Simulation summary

According to MS0, Ca2AlCrF10 (calcium aluminum chromium fluoride) in P-1 (remark: doubtful: it includes the strain energy of another functional's geometry) has an energy of mixing from CaCrF5 and CaAlF5 in the C2/c structure of 0.965 meV/atom.